## InNbO₄(010) on ZnO(101̄0)
r²SCAN+rVV10 results
separation work: 1.86 J m⁻²
minimum distance across the interface d_min: 1.98 Å
dipole potential step across the interface: -0.179 eV

## monolayer MoₓW₁₋ₓS₂ (x = 0.25) stacked on monolayer HfSeS
r²SCAN+rVV10 with HSE06 band edges results
CBO (Mo₀.₂₅W₀.₇₅S₂ relative to HfSeS): 0.793 eV

## β′-RuTa
r2SCAN meta-GGA results
density: 14.89 g/cm3
E_compound − E_competing phases: 76 meV/atom
cohesive energy E_c: 7.48 eV atom⁻¹
N(E_F): 0.92 per eV per atom
experiment: density 14.83 g/cm³ (L1_0)

## 4H-SiC with an a-Sr₀.₆Y₀.₄O₁.₂ overlayer
dielectric-dependent PBE0 results
remark: a learned potential made the glass
theoretical insulator bandgap E_g: 4.92 eV

## CaF₂(111) covered by trigonal La₂O₃(0001)
r²SCAN+rVV10 with HSE06 band edges results
VBO (La₂O₃ relative to CaF₂): 2.54 eV
CBO (La₂O₃ relative to CaF₂): -1.68 eV

## Pm-3m ZrIr3(100) on I4/mcm Ir3Si(101)
r²SCAN+rVV10 results
separation work: 5.35 J m⁻²
minimum distance across the interface d_min: 2.38 Å
contact potential difference: -0.358 eV

## triclinic HfZrO₄(001) [baddeleyite (001)] covered by Ta₆S(101̄)
r²SCAN+rVV10 with HSE06 band edges results
remark: this method failed a lab check: a barrier's change between two metals on one substrate
Schottky barrier to the conduction band: 1.25 eV
Schottky barrier to the valence band: 4.12 eV

## PtSn(101̄1) on hexagonal MoTe₂(0001)
r²SCAN+rVV10 results
minimum distance across the interface d_min: 2.57 Å
dipole potential step across the interface: 0.505 eV

## PtCoO₂(011̄2) on LiRhO₂(101̄4)
r²SCAN+rVV10 results
minimum distance across the interface d_min: 1.91 Å
dipole potential step across the interface: 0.998 eV

## In(001) on YNiSb(110)
r²SCAN+rVV10 results
minimum distance across the interface d_min: 2.65 Å
dipole potential step across the interface: 0.528 eV

## CoGe(100) on CaPtF₆(011̄2)
r²SCAN+rVV10 results
minimum distance across the interface d_min: 1.98 Å
dipole potential step across the interface: -1.39 eV

## Si₁₋ₓGeₓ (x = 0.15625)/Si₁₋ₓSnₓ (x = 0.03125), pseudomorphic on Si(110)
HSE06 + SOC results
CBO (Si₀.₉₆₈₇₅Sn₀.₀₃₁₂₅ relative to Si₀.₈₄₃₇₅Ge₀.₁₅₆₂₅): -0.0683 eV
VBO (Si₀.₈₄₃₇₅Ge₀.₁₅₆₂₅ relative to Si₀.₉₆₈₇₅Sn₀.₀₃₁₂₅): 0.0227 eV
theoretical bandgap of Si₀.₈₄₃₇₅Ge₀.₁₅₆₂₅: 0.993 eV
theoretical bandgap of Si₀.₉₆₈₇₅Sn₀.₀₃₁₂₅: 0.948 eV